Relaxed structures from a DFT study of a Si dangling bond (backed by two Si and one Ge, a centre of the Pb family) near the interface of SiO2 on Si0.5Ge0.5(001) strained to Si

They can include metastable forms and reference structures, such as a clean host or a free molecule. Learned potentials proposed many of the starting structures, and made any amorphous part.

A reaction's end (ClGe44H7O70Si89), relaxed in r2SCAN:
211
Lattice="10.8886 0 0 0 10.8886 0 0.5626 0.159 30.5215" pbc="T T T"
O 2.864 8.163 0.131
O 8.377 2.673 0.245
Si 4.42 4.143 0.626
Si 1.695 7.085 0.582
Si 3.935 9.324 0.622
Si 1.326 1.25 0.709
Si 7.503 7.354 0.739
Si 9.145 9.11 0.729
Si 7.286 1.547 0.766
Si 9.45 3.784 0.832
Si 2.804 5.389 1.85
Ge 5.621 8.227 1.928
Si 8.311 5.501 1.98
Ge 0.138 8.232 1.953
Si 2.812 10.882 2.001
Ge 5.726 2.8 2.056
Si 8.279 10.819 2.109
Ge 0.096 2.628 2.174
Ge 4.201 6.762 3.29
Ge 4.214 1.392 3.357
Si 1.529 4.085 3.38
Ge 9.706 6.797 3.417
Si 1.484 9.556 3.42
Si 7.022 4.169 3.467
Si 6.873 9.553 3.472
Ge 9.611 1.263 3.555
Si 2.867 8.171 4.724
Si 2.877 2.769 4.78
Si 8.311 2.764 4.845
Ge 0.162 5.396 4.837
Ge 5.546 5.436 4.821
Si 8.296 8.193 4.785
Ge 0.136 10.807 4.922
Ge 5.523 10.895 4.862
Ge 1.532 1.389 6.213
Ge 6.949 1.397 6.236
Si 4.181 4.087 6.227
Si 9.649 4.068 6.243
Ge 1.557 6.818 6.198
Ge 6.959 6.827 6.212
Si 4.138 9.505 6.202
Si 9.597 9.487 6.264
Ge 5.566 2.771 7.645
Si 2.851 5.425 7.63
Si 8.28 5.404 7.603
Ge 5.556 8.212 7.621
Ge 11.023 8.167 7.627
Si 2.817 10.849 7.604
Si 8.271 10.868 7.633
Ge 11.022 2.744 7.654
Ge 4.16 1.344 8.989
Si 1.52 4.084 9.035
Si 6.961 4.097 9.047
Ge 9.632 6.761 9.008
Si 1.483 9.538 9.031
Si 6.926 9.55 9.038
Ge 9.606 1.354 9.06
Ge 4.181 6.811 9.051
Si 2.849 2.722 10.403
Ge 11.008 5.386 10.442
Si 2.833 8.227 10.432
Si 8.278 8.162 10.364
Ge 5.527 10.89 10.436
Si 8.271 2.756 10.469
Ge 5.574 5.412 10.461
Ge 10.988 10.842 10.47
Ge 1.532 1.356 11.839
Si 4.172 4.04 11.818
Ge 1.505 6.812 11.815
Ge 6.986 6.819 11.841
Si 9.547 9.478 11.801
Ge 6.868 1.407 11.874
Si 9.635 4.07 11.872
Si 4.145 9.579 11.854
Ge 11.041 2.726 13.248
Si 2.87 5.404 13.172
Ge 10.925 8.139 13.199
Ge 5.574 8.248 13.182
Si 8.157 10.786 13.165
Si 8.308 5.422 13.268
Si 2.837 10.9 13.322
Ge 5.472 2.775 13.366
Ge 9.581 1.21 14.46
Ge 4.286 6.765 14.535
Si 1.561 4.119 14.602
Si 1.441 9.451 14.555
Si 6.953 4.135 14.68
Ge 9.608 6.797 14.741
Si 6.84 9.553 14.703
Ge 4.084 1.406 14.881
Si 2.78 8.028 15.829
Si 8.258 2.597 15.853
Si 10.931 10.743 15.876
Ge 11.053 5.362 16.073
Ge 5.808 5.686 16.114
Si 8.248 8.257 16.073
Si 2.938 3.082 16.229
Ge 5.486 10.857 16.262
O 1.003 1.012 16.533
Si 9.858 3.627 17.157
Si 1.793 6.545 17.348
Si 3.917 9.335 17.331
Si 7.253 1.167 17.413
Si 4.231 4.622 17.406
Si 9.414 9.777 17.372
O 1.972 2.986 17.598
Si 0.616 2.107 17.67
Ge 6.98 7.159 17.778
O 3.059 5.671 17.924
O 8.372 10.945 17.901
O 2.573 10.042 18.143
H 9.375 4.076 18.468
O 1.118 7.321 18.631
H 3.082 0.334 18.723
O 6.894 2.119 18.686
O 5.073 4.113 18.709
O 9.958 8.988 18.716
H 2.068 9.414 18.678
Cl 3.918 1.409 18.902
Si 5.346 8.477 18.926
O 11.187 1.261 19.016
Si 6.338 3.431 19.449
Si 10.642 7.692 19.426
O 9.642 6.41 19.468
O 7.551 4.506 19.61
Si 8.053 6.053 19.706
O 5.812 9.822 19.768
O 4.808 7.428 20.075
Si 10.967 1.228 20.611
O 5.854 2.989 20.91
O 11.104 8.142 20.91
O 9.389 1.147 21.007
O 0.732 2.571 21.187
O 0.781 10.752 21.173
O 7.833 6.442 21.286
Si 5.674 10.316 21.318
O 4.723 0.681 21.645
O 3.307 2.896 21.687
Si 4.623 7.559 21.684
O 7.148 10.74 21.781
Si 4.774 2.281 21.874
O 1.633 4.922 21.922
Si 11.035 9.435 21.884
O 3.083 7.21 22.024
Si 8.656 0.223 22.128
Si 1.809 3.305 22.13
O 5.04 9.06 22.131
O 9.48 9.723 22.226
O 5.559 6.525 22.487
Si 7.104 6.116 22.708
Si 2.36 6.025 22.853
O 7.168 4.554 23.162
O 0.925 9.136 23.259
O 5.325 2.584 23.367
O 8.698 1 23.535
O 1.453 2.829 23.631
O 3.497 5.202 23.653
O 1.359 6.655 23.948
O 7.722 7.018 23.902
Si 6.337 3.562 24.158
H 1.961 3.183 24.368
Si 0.727 8.055 24.447
O 10.063 7.794 24.728
Si 8.139 1.232 25.023
O 7.306 2.621 25.046
O 5.473 4.486 25.174
Si 3.996 5.13 25.176
Si 8.638 7.259 25.214
O 7.227 10.835 25.453
O 4.05 6.603 25.827
O 1.416 8.598 25.786
O 2.876 4.173 25.863
O 9.415 1.415 26.001
O 8.789 5.845 26.01
O 8.026 8.4 26.196
O 5.494 8.834 26.204
H 2.839 10.617 26.343
Si 6.929 9.571 26.434
O 0.829 2.689 26.651
Si 4.585 7.681 26.913
Si 2.181 9.446 26.931
Si 10.223 2.239 27.127
Si 2.101 3.557 27.137
O 9.416 3.615 27.452
Si 9.016 5.192 27.476
O 3.307 8.439 27.563
O 3.15 2.595 27.895
O 5.308 4.159 27.916
O 6.952 10.167 27.946
O 5.449 6.841 28.009
O 1.116 9.953 28.044
O 1.669 4.78 28.09
O 5.434 1.456 28.235
O 10.221 6.034 28.191
O 7.638 5.342 28.305
O 10.402 1.207 28.371
Si 4.617 2.817 28.531
Si 6.056 5.45 28.583
Si 6.187 0.235 29.001
Si 0.616 5.533 29.053
Si 11.056 10.775 29.065
O 9.935 9.769 29.679
O 1.425 6.734 29.774
H 7.762 7.28 29.831
O 5.106 10.23 29.815
O 7.263 0.921 29.983
O 4.492 3.11 30.119
O 10.938 4.468 30.119
O 5.788 5.383 30.19
H 2.461 2.336 30.257
O 1.001 0.334 30.37

A reaction's end (ClGe44H7O70Si89), relaxed in r2SCAN:
211
Lattice="10.8886 0 0 0 10.8886 0 0.5626 0.159 30.5215" pbc="T T T"
O 2.868 8.157 0.133
O 8.38 2.666 0.246
Si 4.408 4.134 0.632
Si 1.7 7.08 0.587
Si 3.94 9.318 0.624
Si 1.324 1.235 0.705
Si 9.147 9.095 0.745
Si 7.289 1.537 0.757
Si 9.451 3.775 0.841
Si 7.505 7.344 0.753
Si 2.806 5.388 1.861
Ge 5.625 8.226 1.936
Si 8.316 5.493 1.99
Ge 0.146 8.228 1.962
Si 2.819 10.879 2
Ge 5.731 2.794 2.051
Si 8.285 10.817 2.11
Ge 0.104 2.622 2.175
Ge 4.206 6.764 3.299
Ge 4.221 1.39 3.357
Si 1.533 4.081 3.385
Ge 9.714 6.793 3.423
Si 1.493 9.557 3.425
Si 7.024 4.163 3.47
Si 6.881 9.553 3.475
Ge 9.617 1.262 3.559
Si 2.879 8.179 4.735
Si 2.889 2.772 4.782
Ge 0.175 5.399 4.842
Ge 5.558 5.439 4.825
Si 8.309 8.197 4.787
Si 8.323 2.769 4.851
Ge 0.148 10.812 4.926
Ge 5.537 10.9 4.862
Ge 1.547 1.395 6.216
Ge 6.962 1.401 6.24
Si 4.192 4.093 6.23
Si 9.665 4.076 6.249
Ge 1.568 6.823 6.204
Ge 6.974 6.833 6.214
Si 4.158 9.518 6.209
Si 9.611 9.491 6.266
Ge 5.582 2.781 7.646
Si 2.869 5.435 7.634
Si 8.301 5.419 7.608
Ge 0.149 8.177 7.632
Ge 5.579 8.224 7.625
Si 2.843 10.869 7.611
Si 8.29 10.877 7.636
Ge 0.159 2.759 7.659
Ge 4.173 1.376 9.008
Si 1.541 4.103 9.048
Si 6.982 4.107 9.042
Ge 9.645 6.779 9.022
Si 1.517 9.544 9.024
Si 6.948 9.564 9.044
Ge 9.632 1.365 9.055
Ge 4.204 6.823 9.05
Si 2.88 2.77 10.438
Si 2.856 8.233 10.436
Si 8.3 8.186 10.385
Ge 5.545 10.907 10.434
Ge 11.038 10.864 10.45
Si 8.298 2.772 10.459
Ge 5.603 5.428 10.456
Ge 11.031 5.409 10.452
Ge 1.56 1.377 11.843
Ge 1.537 6.822 11.836
Si 9.615 9.506 11.784
Ge 6.893 1.428 11.858
Si 4.209 4.103 11.859
Si 9.655 4.086 11.868
Ge 6.998 6.827 11.851
Si 4.167 9.591 11.851
Si 8.229 10.827 13.115
Ge 11.06 2.748 13.244
Si 2.91 5.466 13.246
Ge 10.971 8.168 13.209
Ge 5.577 8.252 13.188
Si 8.335 5.437 13.27
Si 2.87 10.919 13.318
Ge 5.526 2.809 13.365
Ge 9.577 1.272 14.466
Si 1.59 4.109 14.61
Si 1.462 9.503 14.574
Si 6.961 9.537 14.605
Si 6.984 4.175 14.706
Ge 9.651 6.809 14.727
Ge 4.253 6.901 14.657
Ge 4.155 1.411 14.851
Si 10.912 10.782 15.85
Si 8.328 2.682 15.913
Si 2.791 8.244 16.022
Ge 11.134 5.421 16.05
Ge 5.805 5.719 16.123
Si 8.278 8.242 16.059
Ge 5.683 10.868 16.096
Si 2.969 3.045 16.219
O 0.971 1.042 16.532
Si 9.969 3.711 17.186
Si 7.315 1.173 17.385
Si 4.22 4.614 17.368
Si 1.822 6.601 17.394
Si 4.135 9.599 17.373
Si 9.438 9.767 17.351
Si 0.67 2.129 17.696
O 2.117 2.877 17.67
Ge 6.974 7.167 17.764
O 3.082 5.685 17.907
O 8.416 10.947 17.9
Cl 3.33 0.377 18.328
H 9.499 4.14 18.508
O 6.786 2.01 18.681
O 4.975 3.971 18.66
O 1.071 7.154 18.73
O 9.984 8.949 18.675
O 11.124 1.301 19.023
Si 5.4 8.512 18.962
Si 6.278 3.369 19.396
Si 10.597 7.648 19.431
O 7.489 4.453 19.487
O 9.567 6.396 19.49
Si 7.983 6.002 19.671
O 5.964 9.812 19.812
O 4.953 7.406 20.101
O 2.861 9.143 20.149
H 2.361 9.946 20.331
H 2.322 8.413 20.471
Si 10.86 1.266 20.61
O 5.808 2.995 20.88
O 11.025 8.133 20.924
O 9.28 1.195 20.999
O 0.634 2.593 21.209
O 0.64 10.771 21.181
O 7.743 6.325 21.26
Si 5.627 10.356 21.308
O 4.585 0.699 21.415
O 3.231 2.911 21.552
Si 4.644 7.596 21.689
Si 4.687 2.275 21.784
O 1.582 4.937 21.931
Si 10.876 9.441 21.866
O 7.001 10.941 21.912
O 3.101 7.178 21.982
Si 8.563 0.268 22.132
Si 1.762 3.317 22.101
O 9.301 9.711 22.11
O 5.043 9.1 22.155
O 5.541 6.58 22.568
Si 7.059 6.061 22.71
Si 2.349 6.032 22.84
O 7.06 4.492 23.144
O 5.207 2.52 23.302
O 0.754 9.179 23.252
O 8.782 0.952 23.571
O 1.493 2.805 23.608
O 3.463 5.186 23.645
O 1.371 6.72 23.918
O 7.777 6.923 23.88
Si 6.236 3.475 24.114
H 1.976 3.198 24.342
Si 0.692 8.087 24.443
O 10.062 7.756 24.808
Si 8.122 1.184 25.021
O 7.219 2.525 24.974
O 5.393 4.375 25.167
Si 3.952 5.092 25.171
Si 8.626 7.196 25.227
O 7.229 10.768 25.426
O 1.431 8.677 25.733
O 2.802 4.163 25.845
O 4.051 6.557 25.83
O 9.347 1.421 26.047
O 8.775 5.788 26.03
O 7.968 8.326 26.193
O 5.453 8.817 26.206
Si 6.903 9.527 26.427
H 2.881 10.631 26.416
O 0.792 2.666 26.676
Si 4.559 7.651 26.913
Si 2.181 9.452 26.936
Si 2.068 3.54 27.14
Si 10.187 2.221 27.163
O 9.395 3.598 27.513
Si 9.003 5.175 27.511
O 3.266 8.393 27.553
O 3.145 2.592 27.88
O 5.303 4.154 27.922
O 6.937 10.153 27.928
O 5.431 6.833 28.017
O 1.099 9.937 28.042
O 1.655 4.766 28.096
O 5.426 1.452 28.239
O 10.212 6.027 28.209
O 7.626 5.347 28.333
O 10.38 1.18 28.396
Si 4.606 2.813 28.53
Si 6.041 5.447 28.596
Si 6.186 0.226 28.993
Si 0.612 5.528 29.064
Si 11.047 10.75 29.077
O 9.932 9.738 29.689
O 1.428 6.727 29.779
H 7.766 7.275 29.843
O 5.11 10.22 29.814
O 7.27 0.909 29.971
O 4.473 3.109 30.119
O 10.942 4.464 30.133
H 2.448 2.309 30.236
O 5.769 5.382 30.2
O 0.997 0.307 30.381

A reaction's end (ClGe44H7O70Si89), relaxed in r2SCAN:
211
Lattice="10.8886 0 0 0 10.8886 0 0.5626 0.159 30.5215" pbc="T T T"
O 2.864 8.162 0.128
O 8.376 2.673 0.242
Si 4.423 4.145 0.623
Si 1.695 7.084 0.579
Si 3.936 9.322 0.618
Si 1.327 1.254 0.707
Si 7.505 7.355 0.733
Si 9.146 9.112 0.724
Si 7.286 1.547 0.764
Si 9.448 3.784 0.829
Si 2.804 5.387 1.846
Ge 0.138 8.232 1.95
Ge 5.621 8.225 1.925
Si 8.31 5.501 1.977
Si 2.812 10.88 1.997
Ge 5.727 2.801 2.055
Si 8.278 10.818 2.106
Ge 0.094 2.627 2.172
Ge 4.2 6.76 3.287
Ge 4.214 1.39 3.354
Si 1.528 4.082 3.377
Ge 9.706 6.795 3.414
Si 1.484 9.555 3.417
Si 7.023 4.168 3.466
Si 6.872 9.551 3.469
Ge 9.609 1.262 3.553
Si 2.865 8.168 4.721
Si 2.874 2.764 4.777
Si 8.309 2.761 4.845
Ge 0.16 5.393 4.833
Ge 5.544 5.433 4.819
Si 8.293 8.189 4.781
Ge 0.133 10.804 4.918
Ge 5.52 10.891 4.859
Ge 1.53 1.384 6.21
Ge 6.947 1.392 6.234
Si 4.179 4.083 6.223
Si 9.649 4.065 6.241
Ge 1.555 6.813 6.195
Ge 6.957 6.824 6.209
Si 4.136 9.501 6.199
Si 9.595 9.482 6.26
Ge 5.562 2.765 7.642
Si 2.848 5.418 7.627
Si 8.277 5.4 7.601
Ge 5.553 8.207 7.62
Ge 11.019 8.16 7.623
Si 2.812 10.842 7.602
Si 8.268 10.862 7.63
Ge 11.023 2.739 7.652
Ge 4.154 1.338 8.985
Si 1.521 4.078 9.036
Si 6.957 4.092 9.043
Ge 4.178 6.804 9.048
Ge 9.628 6.756 9.007
Si 1.479 9.527 9.03
Si 6.924 9.544 9.036
Ge 9.605 1.348 9.054
Si 2.85 2.716 10.406
Ge 11.005 5.378 10.439
Si 2.827 8.213 10.433
Si 8.275 8.157 10.364
Ge 5.519 10.883 10.43
Si 8.268 2.751 10.46
Ge 5.57 5.407 10.46
Ge 10.983 10.833 10.466
Ge 1.53 1.344 11.835
Si 4.173 4.034 11.824
Ge 1.498 6.798 11.821
Ge 6.982 6.813 11.841
Si 9.542 9.474 11.802
Si 4.142 9.566 11.849
Ge 6.864 1.402 11.86
Si 9.631 4.062 11.867
Ge 11.022 2.701 13.239
Si 2.865 5.389 13.183
Ge 10.922 8.137 13.2
Ge 5.569 8.239 13.184
Si 8.138 10.78 13.155
Si 8.307 5.415 13.265
Si 2.832 10.882 13.314
Ge 5.493 2.777 13.365
Ge 9.56 1.194 14.456
Ge 4.276 6.761 14.539
Si 1.526 4.101 14.597
Si 1.447 9.433 14.559
Si 6.973 4.132 14.698
Ge 9.592 6.798 14.737
Si 6.831 9.552 14.703
Ge 4.116 1.376 14.851
Si 2.791 8.027 15.844
Si 8.284 2.597 15.884
Si 10.92 10.726 15.857
Ge 11.057 5.378 16.061
Ge 5.818 5.702 16.109
Si 8.236 8.262 16.076
Si 2.969 3.066 16.152
Ge 5.479 10.832 16.278
O 0.949 1.06 16.461
Si 9.891 3.657 17.182
Si 1.789 6.544 17.35
Si 7.25 1.159 17.418
Si 4.233 4.619 17.364
Si 3.799 9.409 17.374
Si 9.421 9.772 17.373
O 2.108 2.819 17.647
Si 0.615 2.094 17.655
Ge 6.916 7.218 17.779
O 3.041 5.628 17.896
O 8.379 10.943 17.903
O 2.345 9.958 17.95
H 2.99 2.094 18.463
H 9.428 4.072 18.513
O 6.874 2.093 18.703
O 5.017 4.043 18.675
O 1.078 7.195 18.657
O 9.97 8.981 18.705
H 2.377 10.582 18.687
Si 5.261 8.535 18.94
O 11.215 1.234 18.997
Cl 3.872 1.254 19.105
Si 6.306 3.42 19.431
Si 10.635 7.678 19.421
O 7.497 4.529 19.537
O 9.584 6.43 19.451
Si 8 6.076 19.684
O 5.776 9.858 19.792
O 4.794 7.453 20.092
Si 10.992 1.204 20.601
O 5.854 3.027 20.919
O 11.077 8.124 20.913
O 9.417 1.13 21.002
O 0.767 2.554 21.154
O 0.81 10.735 21.164
O 7.797 6.43 21.274
Si 5.698 10.31 21.358
O 4.793 0.699 21.713
O 3.32 2.884 21.713
Si 4.614 7.565 21.703
O 7.196 10.678 21.778
Si 4.801 2.304 21.903
O 1.639 4.907 21.927
Si 11.066 9.418 21.884
O 3.077 7.207 22.044
Si 8.685 0.219 22.14
Si 1.815 3.291 22.132
O 5.041 9.062 22.161
O 9.533 9.742 22.284
O 5.549 6.526 22.503
Si 7.098 6.127 22.711
Si 2.361 6.011 22.863
O 7.186 4.572 23.185
O 0.975 9.106 23.247
O 5.34 2.622 23.394
O 8.675 1.042 23.521
O 1.429 2.805 23.623
O 3.502 5.188 23.658
O 7.728 7.042 23.89
O 1.359 6.627 23.965
Si 6.355 3.591 24.187
H 1.923 3.156 24.37
Si 0.743 8.042 24.445
O 10.073 7.801 24.715
Si 8.14 1.248 25.024
O 7.314 2.642 25.078
O 5.489 4.519 25.196
Si 4 5.139 25.183
Si 8.647 7.272 25.203
O 7.231 10.847 25.448
O 4.038 6.618 25.823
O 1.422 8.586 25.788
O 2.888 4.173 25.871
O 9.427 1.417 25.989
O 8.791 5.858 26
O 8.04 8.415 26.187
O 5.504 8.835 26.196
H 2.831 10.621 26.327
Si 6.937 9.579 26.427
O 0.835 2.693 26.646
Si 4.588 7.689 26.908
Si 2.182 9.449 26.925
Si 10.228 2.244 27.118
Si 2.106 3.559 27.14
O 9.42 3.621 27.437
Si 9.017 5.198 27.463
O 3.317 8.456 27.562
O 3.149 2.594 27.902
O 5.308 4.156 27.916
O 6.957 10.171 27.94
O 5.448 6.84 28
O 1.116 9.958 28.036
O 1.669 4.781 28.091
O 5.434 1.454 28.232
O 10.222 6.037 28.184
O 7.638 5.343 28.293
O 10.403 1.213 28.364
Si 4.619 2.815 28.532
Si 6.056 5.45 28.576
Si 6.189 0.235 28.997
Si 0.614 5.536 29.05
Si 11.058 10.78 29.058
O 9.937 9.775 29.675
O 1.422 6.736 29.771
H 7.765 7.282 29.824
O 5.11 10.226 29.812
O 7.263 0.922 29.981
O 4.498 3.107 30.12
O 10.934 4.472 30.115
O 5.791 5.385 30.184
H 2.463 2.348 30.263
O 1.006 0.341 30.361

A reaction's end (ClGe44H5O69Si89), relaxed in r2SCAN:
208
Lattice="10.8886 0 0 0 10.8886 0 0.5626 0.159 30.5215" pbc="T T T"
O 2.867 8.155 0.137
O 8.378 2.665 0.252
Si 4.402 4.139 0.625
Si 1.696 7.079 0.588
Si 3.937 9.317 0.628
Si 1.319 1.236 0.705
Si 9.141 9.098 0.744
Si 7.284 1.538 0.762
Si 9.448 3.778 0.842
Si 7.503 7.344 0.759
Si 2.804 5.388 1.865
Ge 5.623 8.225 1.941
Ge 5.721 2.794 2.047
Si 8.313 5.491 1.996
Ge 0.141 8.226 1.962
Si 2.812 10.874 2.003
Si 8.28 10.816 2.115
Ge 0.105 2.626 2.176
Ge 4.207 6.759 3.304
Ge 4.218 1.384 3.359
Si 1.535 4.079 3.392
Ge 9.713 6.788 3.427
Si 1.489 9.55 3.429
Si 7.02 4.155 3.471
Si 6.88 9.549 3.483
Ge 9.619 1.26 3.559
Si 2.877 8.172 4.739
Si 2.889 2.763 4.788
Ge 0.173 5.393 4.849
Ge 5.557 5.431 4.831
Si 8.308 8.19 4.794
Si 8.321 2.761 4.854
Ge 0.145 10.805 4.929
Ge 5.532 10.895 4.869
Ge 1.548 1.382 6.223
Ge 6.962 1.393 6.247
Si 4.194 4.082 6.237
Ge 1.569 6.815 6.212
Ge 6.975 6.822 6.221
Si 4.155 9.507 6.217
Si 9.664 4.066 6.256
Si 9.612 9.482 6.273
Si 2.87 5.422 7.642
Si 8.301 5.407 7.619
Ge 0.15 8.167 7.641
Ge 5.579 8.212 7.632
Si 2.838 10.852 7.623
Si 8.29 10.865 7.644
Ge 0.159 2.744 7.665
Ge 5.584 2.772 7.657
Ge 4.177 1.356 9.012
Ge 9.65 6.765 9.031
Si 1.51 9.53 9.046
Ge 9.633 1.351 9.065
Si 1.546 4.084 9.054
Si 6.984 4.096 9.059
Ge 4.206 6.809 9.059
Si 6.949 9.548 9.053
Si 2.884 2.744 10.444
Si 2.858 8.213 10.448
Si 8.303 8.171 10.394
Ge 5.549 10.892 10.445
Si 8.303 2.756 10.473
Ge 5.604 5.418 10.473
Ge 11.035 5.387 10.457
Ge 11.024 10.847 10.475
Ge 1.544 6.791 11.843
Si 9.595 9.488 11.816
Ge 1.559 1.36 11.857
Ge 6.903 1.406 11.873
Si 4.218 4.069 11.864
Si 9.664 4.067 11.883
Ge 7.009 6.817 11.867
Si 4.171 9.574 11.859
Si 2.91 5.415 13.247
Ge 10.972 8.138 13.208
Ge 5.59 8.248 13.201
Si 8.204 10.804 13.169
Ge 11.064 2.726 13.268
Si 8.344 5.418 13.284
Si 2.868 10.894 13.326
Ge 5.549 2.792 13.378
Ge 9.587 1.242 14.495
Si 1.591 4.083 14.645
Ge 4.28 6.842 14.618
Si 1.466 9.462 14.572
Si 7.015 4.144 14.733
Ge 9.654 6.795 14.739
Si 6.908 9.541 14.683
Ge 4.157 1.4 14.844
Si 10.932 10.743 15.866
Si 8.361 2.656 15.96
Si 2.807 8.152 15.961
Ge 11.134 5.407 16.074
Ge 5.83 5.704 16.121
Si 8.293 8.243 16.07
Si 3.005 3.01 16.229
Ge 5.606 10.892 16.201
O 1.027 0.984 16.526
Si 10.045 3.659 17.22
Si 7.32 1.163 17.436
Si 4.246 4.598 17.362
Si 1.841 6.574 17.398
Si 4.062 9.482 17.377
Si 9.455 9.755 17.379
Si 0.755 2.061 17.707
O 2.249 2.716 17.712
Ge 7.034 7.129 17.765
O 3.087 5.637 17.913
O 8.414 10.92 17.919
O 5.043 3.97 18.636
H 9.609 4.067 18.563
O 6.825 1.998 18.748
O 1.13 7.197 18.719
O 10.001 8.942 18.698
Cl 2.82 10.514 18.692
Si 5.45 8.481 18.9
O 11.125 1.261 19.017
Si 6.337 3.395 19.406
O 7.571 4.455 19.465
O 9.642 6.399 19.52
Si 10.667 7.667 19.459
Si 8.06 6.002 19.675
O 5.982 9.814 19.728
O 4.847 7.47 20.05
Si 10.896 1.269 20.614
O 5.847 3.111 20.901
O 11.087 8.158 20.941
O 9.314 1.204 21.004
O 0.665 2.631 21.148
Si 5.653 10.395 21.215
O 0.693 10.813 21.224
O 4.669 0.782 21.285
O 7.755 6.332 21.25
O 3.257 2.954 21.529
Si 4.599 7.65 21.648
Si 4.719 2.333 21.75
O 1.601 4.976 21.889
Si 10.953 9.468 21.878
O 7.044 10.884 21.855
O 3.067 7.257 21.972
O 4.944 9.188 22.039
Si 8.596 0.257 22.12
Si 1.778 3.355 22.058
O 9.368 9.722 22.125
O 5.544 6.674 22.516
Si 7.043 6.106 22.695
Si 2.341 6.081 22.809
O 7.014 4.544 23.147
O 5.218 2.521 23.283
O 0.801 9.204 23.283
O 8.746 0.96 23.559
O 1.492 2.841 23.561
O 3.473 5.247 23.615
O 1.351 6.72 23.907
O 7.754 6.958 23.875
Si 6.218 3.498 24.109
H 1.955 3.238 24.306
Si 0.69 8.09 24.447
O 10.049 7.775 24.781
Si 8.103 1.207 25.012
O 7.217 2.561 24.966
Si 3.927 5.121 25.149
O 5.351 4.372 25.163
Si 8.617 7.223 25.216
O 7.202 10.8 25.433
O 2.759 4.202 25.811
O 4.043 6.575 25.83
O 1.409 8.634 25.77
O 9.336 1.437 26.032
O 8.765 5.816 26.023
O 7.968 8.357 26.184
O 5.448 8.828 26.205
Si 6.894 9.549 26.425
H 2.851 10.62 26.389
O 0.784 2.673 26.665
Si 4.556 7.664 26.915
Si 2.168 9.446 26.942
Si 2.059 3.557 27.116
Si 10.178 2.232 27.151
O 9.39 3.613 27.497
Si 9.001 5.192 27.499
O 3.27 8.408 27.566
O 3.154 2.615 27.837
O 5.319 4.16 27.916
O 6.929 10.162 27.931
O 5.43 6.842 28.015
O 1.65 4.767 28.095
O 1.099 9.946 28.054
O 5.416 1.457 28.246
O 10.214 6.037 28.199
O 7.63 5.364 28.333
O 10.368 1.186 28.382
Si 4.603 2.827 28.517
Si 6.045 5.457 28.593
Si 6.178 0.232 28.997
Si 0.608 5.531 29.06
Si 11.033 10.76 29.076
O 9.919 9.746 29.689
O 1.428 6.726 29.779
O 5.106 10.224 29.821
H 7.764 7.271 29.851
O 7.265 0.913 29.974
O 4.452 3.128 30.104
O 10.93 4.472 30.13
H 2.449 2.299 30.229
O 5.769 5.388 30.198
O 0.971 0.322 30.387
